First-principles data

Crystal, Symmetry, System, Theory, Remark, Result
C-type yttrium oxide, -, "Ca-on-Y substitution (Ca_Y), charge 0, spin 1/2, on the Y site with 6 O at a mean 2.28 Å, about C1 symmetry, nucleus: Y with 6 O at 2.17 to 2.53 Å, 2.53 Å from the atom with the most spin", r2SCAN on HSE06 geometries, "a lower, rearranged state exists", net spin on the atom (in its Voronoi cell) -0.004 electrons
(001)-oriented monoclinic HfO2 after surface hydroxylation (7.6 × 10¹⁴ OH/cm² in bridging sites), -, "F atom (in C5HF6O2; bonded to C; one of 6 alike) of reacted hexafluoroacetylacetone (enol) (split into C5HF6O2 (on Hf) and H (on O)), coverage 0.95 per nm²", HSE06 ΔSCF on r2SCAN+rVV10 geometries, "its lab check passed, but had no case like this; other products may be lower", "core-level F 1s binding energy (from the vacuum level of the adsorbate-free surface, calibrated to one measured line) 693.31 eV"
"H at an interstitial site in low-density amorphous InGaZnO4, ρ = 4.75 g cm⁻³", -, mean over sites, HSE06 + transition-state theory with r2SCAN prefactors, a learned potential made the glass; not checked against measurements; in r2SCAN it would probably ionise first at some sites; a larger cell would probably lower r2SCAN's barrier at some sites, "log10 of the lowest-barrier hop's rate per second (charge -1, from H on metal to a hydroxyl, at 100 °C) -1.3; log10 of the lowest-barrier hop's rate per second (charge -1, from H on metal to a hydroxyl, at 250 °C) 2.9; log10 of the lowest-barrier hop's rate per second (charge -1, from H on metal to a hydroxyl, at 400 °C) 5.3"
baddeleyite (zirconia), -, "Ir-on-Zr substitution (Ir_Zr), charge +2, spin 3/2, about C1 symmetry, nucleus: O with 1 Ir at 1.87 Å and 2 Zr at 2.18 to 2.25 Å, 1.87 Å from the atom with the most spin", HSE06, -, isotropic ¹⁷O hyperfine coupling a -8.45 MHz; axial ¹⁷O hyperfine coupling b (A∥ = a + 2b) 8.06 MHz; quadrupole coupling eQVzz/h of ¹⁷O -5.36 MHz; field-gradient asymmetry η 0.17; net spin on the atom (in its Voronoi cell) 0.272 electrons; net s spin on the atom (in its PAW sphere) 0.005 electrons
TaF5* → TaF4* + F* on Si-terminated TaSi2(10-12) with 15.7 Si/nm² preadsorbed, -, 1.53 nm² cell, rev-vdW-DF2, this method puts whole depositions too far uphill; the surface itself rearranges; the layer rearranges into a lower form than its reference; an adsorbed state may be short-lived; the layer has a lower arrangement that the search missed; the layer is metastable, reaction energy (each species adsorbed separately) -0.09 eV
NbAl3, I4/mmm, "Be on Al's site, the lowest of the inequivalent sites, rich limits set by the pure elements or spontaneous vacancies, ignoring other compounds", r²SCAN, not checked against measurements, "solution energy (Nb-rich, Be from bulk Be) 0.14 eV; solution energy (Al-rich, Be from bulk Be) 0.78 eV"
hydrogenated amorphous silicon carbide (SiC:H) with 42% H (modelled as Si40C44H60), -, "reaction Si-Si + HBr → Si-Br + H-Si of one molecule with one Si-Si bond, at one 2.39 Å bond picked for a low transition state, for a low product and as typical, with the attacked Si bonded to 2 C and 2 Si, and the leaving Si to 1 H, 2 C and 1 Si at angles of 98°, 116° and 116° to the bond", r2SCAN+rVV10, this method missed its lab check on reaction energies; the glass is a bond-switching model, "reaction energy (from the free gas and the empty glass, negative if favourable) -0.41 eV"
a-InGaO (In:Ga = 1:5), -, "In atom (bonded to 6 O at 2.08 to 2.65 Å), defect-free, quenched sample 3", r2SCAN with semicore states, "such values missed their lab check, which had only other elements; a learned potential made the glass", quadrupole coupling C_Q of ¹¹⁵In -266 MHz
ordered Hf0.5Zr0.5O2, Pc, "pair made of a W-on-Hf substitution and the O self-interstitial (W_Hf–O_i), polar orthorhombic phase, Hf and Zr in alternate (001) planes, charge -1, spin 1/2, about C1 symmetry, nucleus: O with 1 W at 1.99 Å, 1 Hf at 2.11 Å and 1 Zr at 2.16 Å, part of the defect, 1.99 Å from the atom with the most spin", PBEsol on HSE06 geometries, -, isotropic ¹⁷O hyperfine coupling a -3.77 MHz; axial ¹⁷O hyperfine coupling b (A∥ = a + 2b) -7.74 MHz; quadrupole coupling eQVzz/h of ¹⁷O -3.21 MHz; net spin on the atom (in its Voronoi cell) 0.055 electrons
4H-silicon carbide, P6_3mc, "pair made of a P-on-C substitution and the C self-interstitial (P_C–C_i), on the hexagonal site of C, net spin 0 μB at charge +1 and 1 μB at charge 0", HSE06, may be a broken-symmetry spin state; it has rearranged away from the named sites; such values missed their lab check, "relaxation energy (charge +1, from the geometry of charge 0) 1.19 eV; Huang Rhys factor (charge +1, from the geometry of charge 0) 28; effective phonon energy (charge +1, along the +1/0 configuration coordinate) 40 meV; relaxation energy (charge 0, from the geometry of charge +1) 0.60 eV; Huang Rhys factor (charge 0, from the geometry of charge +1) 11; effective phonon energy (charge 0, along the +1/0 configuration coordinate) 52 meV"
zinc-blende ZnS, F-43m, "S on Zn's site, charge +2, Cs symmetry, local vibrational mode: the 3rd highest of 3 found about its light atoms, mostly of atoms other than the defect's S, in a phonon gap", RPBE at r2SCAN's lattice, "its lab check passed, but had no case like this; the structure may be metastable in r2SCAN; the ground state's spin is unsure; the defect has a further local mode, which wasn't calculated", "harmonic wavenumber (64-site cell, one k-point) 238 cm-1"
a-InZnO (In:Zn = 1:2), -, H on metal at an O vacancy holding two H (charge 0), LAK on r2SCAN geometries, "such values missed their lab check, which had only other elements; a learned potential made the glass; some sites include a lasting rearrangement of the glass", size of the quadrupole coupling C_Q of ²H (mean over 16 sites) 0.052 MHz; size of the quadrupole coupling C_Q of ²H (lowest of 16 sites) 0.036 MHz; size of the quadrupole coupling C_Q of ²H (highest of 16 sites) 0.098 MHz; scatter (1σ) of the size of the quadrupole coupling C_Q of ²H (over 16 sites) 0.014 MHz; size of the quadrupole coupling C_Q of ²H (mean over the 8 sites where it's bonded to 1 In and 1 Zn) 0.056 MHz; size of the quadrupole coupling C_Q of ²H (mean over the 3 sites where it's bonded to 1 In and 2 Zn) 0.050 MHz
α-Al2O3, R-3c, "Mo on Al's site, charge 0, spin 3/2, about C3 symmetry, nucleus: Al with 6 O at 1.82 to 1.99 Å, 3.27 Å from the atom with the most spin, mean of 3 alike", DD-PBE0 on HSE06 geometries, "the sign means little, as η is near 1", quadrupole coupling eQVzz/h of ²⁷Al -2.99 MHz
β-Si3N4(0001) with surface densities of 6.0 nm⁻² for NH2 and 6.0 nm⁻² for NH, -, "band of the twist of NH2 bonded to two Si (mixed with the Mo-N stretch of N bonded to Mo and Si; one mode per cell) at the reacting site after the step N-H* + MoF6 → N-MoF5* + HF, 1.5 nm² cell", rev-vdW-DF2, "such values missed their lab check in r2SCAN+rVV10; other bonds also changed, which the equation doesn't show; the product may have lower forms", harmonic wavenumber 1125 cm-1
transition state of the gas-phase protolysis TaCp(CO)4 + HCOOH → Ta(HCOO)(CO)4 + CpH, -, singlet path, ωB97X-D3(BJ), -, H-C distance (forming bond) 1.36 Å; H-C Mayer bond order (forming bond) 0.47
the aqueous cleavage of the Si-O bond of SiF2-O in the ring SiF2O(SiH2O) (a cluster model of strained SiO2) by HF with H3O⁺, -, "3 further explicit waters, etchant at 1 mol/L, its parts already together, associative path", ωB97M-V/C-PCM//B3LYP-D4, "this method missed its lab check; in ωB97M-V/SMD it lies below a neighboring minimum, so is no barrier from that side", "Gibbs energy of the first transition state relative to the separated reactants (Si-F forms and H transfer, 25 °C) 38.8 kJ/mol; Gibbs energy of the second transition state relative to the separated reactants (Si-O breaks and H transfer, 25 °C) -30.0 kJ/mol"
rutile TiO2 with 1 Ti replaced by Gd and 1 O by F in a supercell of 16 formula units, -, "lowest arrangement found, stress-free, space group Cm, the ideal rutile cell's axes a ≤ b", PBEsol, not checked against measurements; the rutile cell can't hold a distortion that may lower it, lattice constant a 4.619 Å; lattice constant b 4.623 Å; lattice constant c 2.993 Å; volume per formula unit 31.95 Å³; largest deviation of a cell angle from 90° 1.3 degrees
gas-phase silylation Hf(N(CH3)2)3Cp + SiH4 → Hf(N(CH3)2)3(SiH3) + CpH, -, -, transition-state theory with Eckart tunneling on r2SCAN-D4//ωB97X-D3(BJ), not checked against measurements, "log10 of the rate constant in cm³ molecule⁻¹ s⁻¹ (100 °C, high-pressure limit) -43.8; log10 of the rate constant in cm³ molecule⁻¹ s⁻¹ (200 °C, high-pressure limit) -37.4; log10 of the rate constant in cm³ molecule⁻¹ s⁻¹ (300 °C, high-pressure limit) -33.1; log10 of the rate constant in cm³ molecule⁻¹ s⁻¹ (400 °C, high-pressure limit) -30.1"
intermediate for Si-O bond breaking in SiO2 wet etching by aqueous F⁻ (cluster model Si(OSiH3)(OH)2-OSiH3), -, "no further explicit waters, etchant at 1 mol/L, associative path; at this point: adduct", B3LYP-D4/C-PCM, -, Si-O distance (bond to the leaving group) 1.684 Å; Si-F distance (new bond) 1.733 Å; angle between the new bond and the bond to the leaving group 90 degrees
a-InGaZnO (In:Ga:Zn = 1:1:2), -, "Zn atom (neighbours O at 1.91, 1.97, 1.98 and 2.06 Å; nearest metal Zn at 2.89 Å), defect-free, quenched sample 7", HSE06 ΔSCF on r2SCAN geometries, not checked against measurements; a learned potential made the glass, core-level Zn 2p binding-energy shift (relative to its element's mean in the defect-free film) -0.40 eV
the gas-phase reaction MoH2Cp2 + SiH(OSiH3)3 → MoH(Si(OSiH3)3)Cp2 + H2, -, second reactant: a molecular model of a hydride; surface modeled: silica, PW6B95-D3(BJ)//ωB97X-D3(BJ), not checked against measurements, reaction enthalpy at 298 K -58.9 kJ/mol
rutile tin dioxide, P4_2/mnm, "pair made of a Sb-on-Sn substitution and a Sn-site vacancy (Sb_Sn–V_Sn), charge -2, spin 1/2, about C1 symmetry, nucleus: Sn with 6 O at 2.04 to 2.09 Å, 3.98 Å from the atom with the most spin", HSE06, not fully relaxed; the isotropic part lacks core polarization, isotropic ¹¹⁹Sn hyperfine coupling a 20.5 MHz; axial ¹¹⁹Sn hyperfine coupling b (A∥ = a + 2b) -0.33 MHz
F/α-cristobalite SiO2(101) at a coverage of 4.9 nm⁻², -, "etch step (*O)SiF3 + CF3(g) → *O• + SiF3(CF3)(g) (CF3• breaking the last Si-O back bond, from the Si side; once the site has reacted with 2 HF), 1.63 nm² cell", RPBE//r2SCAN+rVV10, r2SCAN+rVV10 missed its lab check on barriers; a lower path may exist; semilocal DFT tends to lower or remove radicals' barriers, "activation barrier (from the adsorbed state) 2.22 eV; transition-state energy (relative to the separated reactants) 2.37 eV; reverse barrier (from the adsorbed products) 0.34 eV; overall barrier (largest rise from any state to a later one, desorption included) 2.37 eV"
a-InGaZnO (In:Ga:Zn = 1:4:1), -, "Ga atom (bonded to 4 O; 2.60 Å from the defect) at interstitial H (charge +1; as a hydroxyl; nearest metals Ga at 2.3 Å, In at 2.5 Å, In at 2.5 Å, Ga at 2.6 Å and Ga at 2.8 Å)", r²SCAN, "not checked against measurements; a learned potential made the glass; without the cell's charged background, about 0.2 eV higher per unit of positive charge; with the core hole its sign may differ", initial-state Ga 1s binding-energy shift (relative to its element's mean in the defect-free film) 0.10 eV; initial-state Ga 1s binding-energy shift (relative to the same atom without the defect) 0.24 eV